[r2SCAN] Nb3RuMo4 [P4/mmm]: bulk modulus K = 238 GPa
[PBEsol] YGaO3 [Pm-3m]: bulk modulus K = 201 GPa
[PBEsol] monoclinic AlGaInSb3 [Cm]: bulk modulus K = 49 GPa
[PET-OMat-S (machine-learned potential)] trigonal CaMgRh2Si2 [P-3m1]: bulk modulus K = 85 GPa
[PET-OMat-S (machine-learned potential)] monoclinic C2PbSi7 [Cm]: bulk modulus K = 97 GPa
[PBEsol] orthorhombic CrHfTi [Imma]: bulk modulus K = 146 GPa
[MACE-MPA-0 (machine-learned potential)] tetragonal CoFe14Mn [I4/mmm]: bulk modulus K = 183 GPa
[PET-OMAD-S (machine-learned potential)] monoclinic CGe6Si5 [Pm]: bulk modulus K = 83 GPa
[HSE06] tetragonal AuSc2Tl [P4/mmm]: bulk modulus K = 85 GPa
[PET-OMAD-S (machine-learned potential)] ZnPb3S4 [R-3m]: bulk modulus K = 60 GPa
[rev-vdW-DF2] ZnBr2 [P-3m1]: bulk modulus K = 24 GPa
[MACE-MPA-0 (machine-learned potential)] cubic AlO6RuSr2 [Fm-3m] (remark: not the ground state): bulk modulus K = 157 GPa
[PET-MAD-S 1.6 (machine-learned potential)] monoclinic ordered NaAlSe0.5S1.5 [C2]: bulk modulus K = 36 GPa
[rVV10] trigonal SeSnTeZn [P3m1]: bulk modulus K = 29 GPa
[PBEsol] Ba4PTe2Br [I4/mmm]: bulk modulus K = 31 GPa
[PET-OMat-S (machine-learned potential)] orthorhombic ordered In0.4Al0.6P0.8Sb0.2 [Imm2]: bulk modulus K = 64 GPa
[MACE-MPA-0 (machine-learned potential)] cubic AlHfNiPd [F-43m]: bulk modulus K = 149 GPa
[PET-OMAD-S (machine-learned potential)] SrCuGe3 [I4mm], on the lattice of SrPdGe3: bulk modulus K = 56 GPa
[PBEsol] AgSbS [Pnma]: bulk modulus K = 51 GPa
[r2SCAN] MgVSe2 [C2/m]: bulk modulus K = 74 GPa
[PBEsol] tetragonal FeMn3Pt4 [I4/mmm] (remark: not the ground state): bulk modulus K = 170 GPa
[r2SCAN+D3(BJ)] hexagonal BiFTe [P6_3mc]: bulk modulus K = 34 GPa
[PBEsol] orthorhombic ordered AlP0.25As0.75 [Amm2], using the Ga4PAs3 cell parameters: bulk modulus K = 80 GPa
[MACE-MPA-0 (machine-learned potential)] Zr2VAg [P4/mmm]: bulk modulus K = 89 GPa
[PBEsol] tetragonal AlCNi2Ru [P4/mmm]: bulk modulus K = 242 GPa
[PET-OMat-S (machine-learned potential)] rhombohedral Al2Co2Ni [R3m]: bulk modulus K = 158 GPa
[PET-MAD-S 1.6 (machine-learned potential)] tetragonal AlMg3Pd4 [I4/mmm]: bulk modulus K = 103 GPa
[PBEsol] Sc4CSb2 [I4/mmm]: bulk modulus K = 86 GPa
[PET-MAD-S 1.6 (machine-learned potential)] tetragonal GeRh4TiZn2 [P4/mmm]: bulk modulus K = 181 GPa
[PBEsol] rock-salt CdO: bulk modulus K = 146 GPa [measured: bulk modulus = 148 GPa (halite, static compression)]
[PBEsol] tetragonal AgNa2O2Tl [I4/mmm]: bulk modulus K = 47 GPa
[PBEsol] Sc3Sn [Pm-3m]: bulk modulus K = 70 GPa